First-principles data

PBEsol run on ordered Ge0.25Si0.75 [R3m], (11-20)-oriented surface, film thickness: 3.9 Å, termination: H finished: E_vac − E_CBM = 2.98 eV
PBEsol run on Hg3SeTe2 [P3m1], (11-20) surface, 9.0 Å film finished: E_vac − E_CBM = 4.42 eV
LAK run on ordered Hf0.5Ti0.5O2 [Pc], (010)-oriented surface, slab thickness = 10.5 Å finished: E_vac − E_CBM = 4.63 eV
r²SCAN+D3(BJ) run on portlandite CaH2O2, isolated sheet, 2 monolayers finished: E_vac − E_CBM = 0.69 eV
PBEsol run on SbInSeTe2, neutral Te on the Se site in a sheet, 35-atom supercell (remark: doubtful) finished: E_vac − E_CBM = 4.36 eV
vdW-DF2 run on TiGeO4 [Cmmm], (010)-oriented surface, slab thickness = 6.5 Å finished: E_vac − E_CBM = 6.37 eV
r²SCAN+rVV10 run on MoSeTe [P63mc], isolated sheet, 1-layer slab (remark: doubtful) finished: E_vac − E_CBM = 4.30 eV
r²SCAN run on HgP4 [P21/c], (010)-oriented surface, slab thickness = 7.8 Å finished: E_vac − E_CBM = 4.45 eV
PBEsol run on CuPt-type In0.5Al0.5P, (11-20)-oriented surface, slab thickness = 10.1 Å finished: E_vac − E_CBM = 4.40 eV
PBE run on BiTeI, isolated sheet, +0.75% in-plane biaxial strain (remark: doubtful) finished: E_vac − E_CBM = 4.25 eV
PBE run on beta-Si3N4 [P63/m], (0001)-oriented surface, slab thickness = 7.3 Å finished: E_vac − E_CBM = 3.91 eV [experiment: Si3N4 (amorphous): electron affinity = 2 eV]
LDA run on Sb2OS2 [P4/nmm], isolated sheet, 2 monolayers finished: E_vac − E_CBM = 4.62 eV